fergusonite lutetium tantalate (C2/c), interstitial Ta by HSE06 => transition level above valence band (+1/0) 4.36 eV, transition level below conduction band (+1/0) 1.36 eV, transition level above valence band (0/-1) 4.68 eV, transition level below conduction band (0/-1) 1.04 eV